Calculated properties

Within DFT (r2SCAN), silver aluminum disulfide (AgAlS₂) (Pna2₁) (at 4 gigapascals) is found to have an ε(0) of 7.3.
Rb₂Sc₂F₄Br₃Cl (I4mm) was studied in DFT (PBEsol), where its ε(0) equals 7.9.
Within DFT (r2SCAN), LaCO3F (P-62m) (+3.6% shear strain between [0001] and [11-20]) is found to have an ε(0) of 13.1.
Ti₃TeO₅ (P31m) was studied in r2SCAN+D3(BJ)-ATM, where its ε(0) equals 31.5.
Sn3AsO4F3 (R3) was studied in DFT (PBEsol), where its ε(0) equals 18.2.
HgBe3S3Se (R3m) (-2% uniaxial strain along [11-20]) was studied in DFT (PBEsol) (remark: doubtful), where its ε(0) equals 10.7.
NaBrF₂ (P6₃/mmc) (uniaxial [0001] strain of -0.5%) was studied in DFT (PBEsol), where its ε(0) equals 6.4.
FrAu2CuSe2 (C2/m) (+2% uniaxial strain along [010]) was studied in DFT (r2SCAN), where its ε(0) equals 7.6.
Within DFT (PBEsol), Cd₂AlNO₂ (Cmc2₁) (remark: doubtful) is found to have an ε(0) of 10.9.
ordered Sr₀.₅Ba₀.₅O₂ (C2) (cell parameters taken from SrCaO₄) was studied in DFT (PBEsol) (remark: doubtful: this method may have relaxed the cell to another structure than the given one), where its ε(0) equals 10.3.
Within r2SCAN+D3(BJ), SrIn2SnO6 (R-3) is found to have an ε(0) of 8.9.
Within DFT (PBEsol), Mg2Zn2S3Se (Pm) (+1.6% uniaxial strain along [010]) is found to have an ε(0) of 8.1.
indium aluminum gallium nitride (InAl₃Ga₂N₆) (Cm) (biaxially strained by +1.5% in the (001) plane) was studied in DFT (r2SCAN), where its ε(0) equals 9.9.
KLi2F3 (I4/mmm) (on the lattice of RbLi2F3) was studied in DFT (PBEsol), where its ε(0) equals 12.3.
K₂MgH₃F (Immm) was studied in r2SCAN+D3(BJ), where its ε(0) equals 6.6.
Within DFT-LDA, NaBC (P6₃/mmc) (remark: doubtful) is found to have an ε(0) of 11.7.